Si dangling bond (backed by two N and one O) with added SH near the interface of Si4O5N2 on Si(001), 1.9 Å from interface 1 on the amorphous Si₄O₅N₂ side | r²SCAN (remark: one site in one model; shallow levels aren't counted; a lower structure may be missing) | stable charge across the gap of Si 0.00 e
borophosphosilicate glass (Si₂₈B₆P₄O₇₅, B:P:Si = 3:2:14), one CO2 molecule, at the bottleneck of one simulation cell, in a ring of 8 Si, 1 B, 2 P and 11 O atoms, centered 1.85 Å from the nearest atom of the unperturbed glass, shortest contact C–O 2.52 Å | r2SCAN+rVV10 (remark: the glass is a bond-switching model) | length of the hop over the barrier 3.3 Å | largest net move of an atom of the glass in the hop over the barrier 0.2 Å | barrier of that single hop from its shallower side (at coarser settings) 0.32 eV | barrier of that single hop from its deeper side (at coarser settings) 0.44 eV
gas-phase dissociation ZnH(SMe)⁺ → ZnH + SMe⁺ | ωB97M-V//ωB97X-D3(BJ) (remark: not checked against measurements) | dissociation energy at 0 K 3.80 eV
diamond cubic Si (space group Fd-3m), Zn on Si's site next to interstitial Fe, charge 0, spin 2, about Cs symmetry, nucleus: Si with 3 Si at 2.34 to 2.35 Å, 1 Zn at 2.43 Å and 1 Fe at 2.74 Å, 2.74 Å from the atom with the most spin | r2SCAN on HSE06 geometries | net spin on the atom (in its Voronoi cell) 0.061 electrons
gaseous Zr(NMe2)(OH)3, name: (dimethylamido)trihydroxozirconium | binary-encounter-Bethe (BEB) theory on Hartree-Fock orbitals with an ωB97M-V threshold (remark: not checked against measurements; Hartree-Fock's electronic state may differ from DFT's) | total electron-impact ionization cross section at 70 eV 16.9 Å² | total electron-impact ionization cross section at 100 eV 16.9 Å² | total electron-impact ionization cross section at 200 eV 14.0 Å² | total electron-impact ionization cross section at 500 eV 8.53 Å² | total electron-impact ionization cross section at 1000 eV 5.24 Å²
polar orthorhombic (Pca21) Hf0.5Zr0.5O2 with Ti on 6.25% of the cation sites, (111) film at +2% biaxial strain, one quasi-random Hf15Zr15Ti2O64 cell | PBEsol (remark: not checked against measurements) | lattice constant a 5.295 Å | lattice constant b 5.051 Å | lattice constant c 5.070 Å
an O vacancy near the interface of amorphous SiO2 on amorphous InGaZnO4 (model 2), 1.8 Å into the amorphous SiO2 from interface 1, total charge 0, reaction: Si-Si + HF → Si-F + H-Si | r²SCAN (remark: one path at one site in one model; may include a change elsewhere in the stack; the reactants have a lower arrangement; not checked against measurements) | energy of the initial state relative to the neutral site alone and HF in the gas -0.31 eV
Al-doped tetragonal (P42/nmc) ZrO₂ with Al on 6.25% of cation sites and compensating vacancies on 1.56% of O sites, in-plane lattice fixed to the polar phase's (001) plane at -1% biaxial strain, most stable orientation of this phase, one Zr₃₀Al₂O₆₃ special quasirandom structure | LDA (remark: the same calculation in r2SCAN+rVV10 missed its lab check) | energy relative to the polar Pca21 film -15.0 meV per formula unit